DFT results

compound, symmetry, system, functional, remark, result
Ca4PNSe, Cmcm, hole-type charge carriers, HSE06 with spin–orbit coupling, -, Seebeck coefficient at 900 K (doping 1e+18 per cm³) 642 μV/K; Seebeck coefficient at 900 K (doping 1e+19 per cm³) 445 μV/K; Seebeck coefficient at 900 K (doping 1e+20 per cm³) 256 μV/K; Seebeck coefficient at 900 K (doping 1e+21 per cm³) 109 μV/K
Bi2ZnPdO6, R3, free carriers (electrons), r²SCAN with spin–orbit coupling, "The undoped crystal's own electrons and holes change the coefficient by 10 μV/K or more up to 10¹⁹ per cm³ at 900 K, and the second set's often at heavier doping and lower temperature too. Those values hang on the gap, and on giving electrons and holes the same relaxation time. r2SCAN usually makes a gap too narrow. HSE06 gives these bands a gap of 1.74 eV", Seebeck coefficient at 900 K (doping 1e+18 per cm³) -446 μV/K; Seebeck coefficient at 900 K (doping 1e+19 per cm³) -470 μV/K; Seebeck coefficient at 900 K (doping 1e+20 per cm³) -290 μV/K; Seebeck coefficient at 900 K (doping 1e+21 per cm³) -116 μV/K
Ca2V2O7 (calcium pyrovanadate), P-1, hole-type charge carriers, HSE06 with spin–orbit coupling, "The holes are so heavy that they may hop rather than move in bands, which the calculation assumes", Seebeck coefficient at 900 K (doping 1e+18 per cm³) 831 μV/K; Seebeck coefficient at 900 K (doping 1e+19 per cm³) 633 μV/K; Seebeck coefficient at 900 K (doping 1e+20 per cm³) 435 μV/K; Seebeck coefficient at 900 K (doping 1e+21 per cm³) 240 μV/K
Y2Ag2Te3Se, Cm, hole-type charge carriers, HSE06 with spin–orbit coupling, -, Seebeck coefficient at 900 K (doping 1e+18 per cm³) 530 μV/K; Seebeck coefficient at 900 K (doping 1e+19 per cm³) 337 μV/K; Seebeck coefficient at 900 K (doping 1e+20 per cm³) 170 μV/K; Seebeck coefficient at 900 K (doping 1e+21 per cm³) 95 μV/K
TaMnFeGe, F-43m, hole-type charge carriers, r²SCAN with spin–orbit coupling, "The undoped crystal's own electrons and holes change the coefficient by 10 μV/K or more up to 10¹⁸ per cm³ at 600 K and up to 10¹⁹ at 900 K, and the second set's often at heavier doping and lower temperature too. Those values hang on the gap, and on giving electrons and holes the same relaxation time. HSE06 gives these bands a gap of 1.21 eV", Seebeck coefficient at 900 K (doping 1e+18 per cm³) 208 μV/K; Seebeck coefficient at 900 K (doping 1e+19 per cm³) 283 μV/K; Seebeck coefficient at 900 K (doping 1e+20 per cm³) 303 μV/K; Seebeck coefficient at 900 K (doping 1e+21 per cm³) 160 μV/K
Ag2SnSiS4, Pmn21, holes, r²SCAN with spin–orbit coupling, -, Seebeck coefficient at 900 K (doping 1e+18 per cm³) 732 μV/K; Seebeck coefficient at 900 K (doping 1e+19 per cm³) 534 μV/K; Seebeck coefficient at 900 K (doping 1e+20 per cm³) 336 μV/K; Seebeck coefficient at 900 K (doping 1e+21 per cm³) 146 μV/K
Sr2NdTaO6, P2_1/c, hole-type charge carriers, HSE06 hybrid DFT, "The holes are so heavy that they may hop rather than move in bands, which the calculation assumes", Seebeck coefficient at 900 K (doping 1e+18 per cm³) 877 μV/K; Seebeck coefficient at 900 K (doping 1e+19 per cm³) 678 μV/K; Seebeck coefficient at 900 K (doping 1e+20 per cm³) 480 μV/K; Seebeck coefficient at 900 K (doping 1e+21 per cm³) 282 μV/K
Mg2Cd2Te3Se, C2, hole-type charge carriers, HSE06 with spin–orbit coupling, -, Seebeck coefficient at 900 K (doping 1e+18 per cm³) 673 μV/K; Seebeck coefficient at 900 K (doping 1e+19 per cm³) 476 μV/K; Seebeck coefficient at 900 K (doping 1e+20 per cm³) 283 μV/K; Seebeck coefficient at 900 K (doping 1e+21 per cm³) 116 μV/K
Ba3Hf2Se7, I4/mmm, free carriers (electrons), HSE06 with spin–orbit coupling, -, Seebeck coefficient at 900 K (doping 1e+18 per cm³) -510 μV/K; Seebeck coefficient at 900 K (doping 1e+19 per cm³) -337 μV/K; Seebeck coefficient at 900 K (doping 1e+20 per cm³) -150 μV/K
Janus SnSeS, -, hole-type charge carriers, HSE06 with spin–orbit coupling, -, Seebeck coefficient at 900 K (doping 1e+18 per cm³) 752 μV/K; Seebeck coefficient at 900 K (doping 1e+19 per cm³) 558 μV/K; Seebeck coefficient at 900 K (doping 1e+20 per cm³) 363 μV/K; Seebeck coefficient at 900 K (doping 1e+21 per cm³) 188 μV/K
GaAl2Te3, C2/m, free carriers (electrons), r²SCAN with spin–orbit coupling, -, Seebeck coefficient at 900 K (doping 1e+18 per cm³) -697 μV/K; Seebeck coefficient at 900 K (doping 1e+19 per cm³) -499 μV/K; Seebeck coefficient at 900 K (doping 1e+20 per cm³) -304 μV/K; Seebeck coefficient at 900 K (doping 1e+21 per cm³) -128 μV/K
CaTe2F10, C2/c, free carriers (electrons), r²SCAN with spin–orbit coupling, -, Seebeck coefficient at 900 K (doping 1e+18 per cm³) -762 μV/K; Seebeck coefficient at 900 K (doping 1e+19 per cm³) -564 μV/K; Seebeck coefficient at 900 K (doping 1e+20 per cm³) -366 μV/K; Seebeck coefficient at 900 K (doping 1e+21 per cm³) -170 μV/K
SrCuSF, P4/nmm, holes, r²SCAN with spin–orbit coupling, -, Seebeck coefficient at 900 K (doping 1e+18 per cm³) 755 μV/K; Seebeck coefficient at 900 K (doping 1e+19 per cm³) 557 μV/K; Seebeck coefficient at 900 K (doping 1e+20 per cm³) 359 μV/K; Seebeck coefficient at 900 K (doping 1e+21 per cm³) 162 μV/K
Ba3SrMg4F16, Cm, free carriers (electrons), r²SCAN with spin–orbit coupling, -, Seebeck coefficient at 900 K (doping 1e+18 per cm³) -560 μV/K; Seebeck coefficient at 900 K (doping 1e+19 per cm³) -363 μV/K; Seebeck coefficient at 900 K (doping 1e+20 per cm³) -177 μV/K
ZrSnO4, C2/c, free carriers (electrons), HSE06 with spin–orbit coupling, -, Seebeck coefficient at 900 K (doping 1e+18 per cm³) -662 μV/K; Seebeck coefficient at 900 K (doping 1e+19 per cm³) -466 μV/K; Seebeck coefficient at 900 K (doping 1e+20 per cm³) -280 μV/K; Seebeck coefficient at 900 K (doping 1e+21 per cm³) -132 μV/K
InPS4, I-4, free carriers (electrons), r²SCAN with spin–orbit coupling, -, Seebeck coefficient at 900 K (doping 1e+18 per cm³) -739 μV/K; Seebeck coefficient at 900 K (doping 1e+19 per cm³) -541 μV/K; Seebeck coefficient at 900 K (doping 1e+20 per cm³) -346 μV/K; Seebeck coefficient at 900 K (doping 1e+21 per cm³) -167 μV/K